Simulation summary

r2SCAN gives barium dimolybdate [Cc, #9] a ρ of 5.05 g/cm^3, a formation energy ΔE_cp relative to the most competing phases of 21 meV per atom and a cohesive energy per atom of 5.78 eV per atom.

r2SCAN+rVV10 predicts that tungsten(IV) oxide [P6_3/mmc, #194] has a ρ of 10.54 g/cm^3 and a cohesive energy per atom of 6.79 eV per atom. In experiments on WO2 (P21/c), the cohesive energy is 6.63 eV per atom (atomization enthalpy at 298 K, from measured heats, thermochemical cycle). In experiments on WO2 (monoclinic, P21/c), the density is 10.8 g/cm³ (298 K).

r2SCAN gives MoCrSi [Pnma, #62] a ρ of 7.14 g/cm^3, a formation energy ΔE_cp relative to the most competing phases of 94 meV per atom, a cohesive energy per atom of 4.82 eV per atom and a N(E_F) of 0.56 per eV per atom.

r2SCAN gives SnGe5Si [R-3m, #166] a ρ of 5.30 g/cm^3, a formation energy ΔE_cp relative to the most competing phases of 131 meV per atom, a cohesive energy per atom of 3.77 eV per atom and a N(E_F) of 0.21 per eV per atom.

r2SCAN+rVV10 predicts that GaSnTaS5 [P1] has a ρ of 4.82 g/cm^3, a formation energy ΔE_cp relative to the most competing phases of 68 meV per atom, a cohesive energy per atom of 4.59 eV per atom and a N(E_F) of 0.16 per eV per atom.

rev-vdW-DF2 gives Bi4PoTe4Se [P2/m, #10] a ρ of 7.93 g/cm^3 and a formation energy ΔE_cp relative to the most competing phases of 20 meV per atom.

r2SCAN predicts that Li2SrCr2Se5 [P3m1, #156] has a ρ of 4.61 g/cm^3, a formation energy ΔE_cp relative to the most competing phases of 145 meV per atom and a cohesive energy per atom of 3.68 eV per atom.

r2SCAN gives W4Fe2Ge [Cmmm, #65] a ρ of 14.83 g/cm^3, a formation energy ΔE_cp relative to the most competing phases of 105 meV per atom, a cohesive energy per atom of 6.36 eV per atom and a N(E_F) of 0.47 per eV per atom.

r2SCAN predicts that CrGa4Ge [Cm, #8] has a ρ of 6.12 g/cm^3, a formation energy ΔE_cp relative to the most competing phases of 72 meV per atom, a cohesive energy per atom of 3.14 eV per atom and a N(E_F) of 0.17 per eV per atom.

r2SCAN predicts that MnP-type nickel monosilicide [Pnma, #62] has a ρ of 6.06 g/cm^3, a formation energy ΔE_cp relative to the most competing phases of -28 meV per atom, a cohesive energy per atom of 5.14 eV per atom and a N(E_F) of 0.25 per eV per atom. In the lab, it shows a density of 5.92 g/cm³.

r2SCAN+rVV10 gives Co2GeTe5 [P2_1/c, #14] a ρ of 7.73 g/cm^3, a formation energy ΔE_cp relative to the most competing phases of 195 meV per atom, a cohesive energy per atom of 3.29 eV per atom and a N(E_F) of 0.48 per eV per atom.

r2SCAN gives GdZrO4 [P-1, #2] a ρ of 6.94 g/cm^3, a formation energy ΔE_cp relative to the most competing phases of 84 meV per atom and a cohesive energy per atom of 6.88 eV per atom.

r2SCAN+U gives TiV2O4 [P-3m1] a ρ of 4.31 g/cm^3 and a formation energy ΔE_cp relative to the most competing phases of 170 meV per atom.

r2SCAN+rVV10 predicts that CuPt3CrS5 [P-1, #2] has a ρ of 8.13 g/cm^3, a formation energy ΔE_cp relative to the most competing phases of 57 meV per atom and a cohesive energy per atom of 4.73 eV per atom.

PBEsol predicts that Sc2Nb3VN6 [P6_3/mcm, #193] has a ρ of 6.78 g/cm^3 and a N(E_F) of 0.15 per eV per atom.

r2SCAN+U gives Cu2MnGeO4 [C222, #21] a ρ of 4.52 g/cm^3 and a formation energy ΔE_cp relative to the most competing phases of 101 meV per atom.

r2SCAN+rVV10 predicts that InGa3Se6 [Pc, #7] has a ρ of 5.17 g/cm^3, a formation energy ΔE_cp relative to the most competing phases of 9 meV per atom and a cohesive energy per atom of 3.48 eV per atom.

r2SCAN+rVV10 gives NiN2O2F4 [P-1, #2] a ρ of 2.97 g/cm^3, a formation energy ΔE_cp relative to the most competing phases of 71 meV per atom and a cohesive energy per atom of 3.69 eV per atom.

r2SCAN gives Zn2Au2O3 [R-3m, #166] a ρ of 11.53 g/cm^3, a formation energy ΔE_cp relative to the most competing phases of 270 meV per atom, a cohesive energy per atom of 3.33 eV per atom and a N(E_F) of 0.60 per eV per atom.

r2SCAN predicts that DyZr3N2 [Pmma, #51] has a ρ of 7.35 g/cm^3, a formation energy ΔE_cp relative to the most competing phases of 59 meV per atom and a N(E_F) of 0.43 per eV per atom.

r2SCAN+rVV10 predicts that La2(Te2O4)(SO4)2 [P2_1/c, #14] has a ρ of 5.03 g/cm^3, a formation energy ΔE_cp relative to the most competing phases of 22 meV per atom and a cohesive energy per atom of 5.14 eV per atom.

r2SCAN predicts that Na3Mn2P3 [Cmcm, #63] has a ρ of 3.08 g/cm^3, a formation energy ΔE_cp relative to the most competing phases of 114 meV per atom and a cohesive energy per atom of 3.03 eV per atom.

r2SCAN+rVV10 gives Hg4SiO4 [P1, #1] a ρ of 9.53 g/cm^3, a formation energy ΔE_cp relative to the most competing phases of 34 meV per atom and a cohesive energy per atom of 3.34 eV per atom.

r2SCAN predicts that Sb2SiS6 [C2/c, #15] has a ρ of 3.18 g/cm^3, a formation energy ΔE_cp relative to the most competing phases of -5 meV per atom and a cohesive energy per atom of 3.48 eV per atom.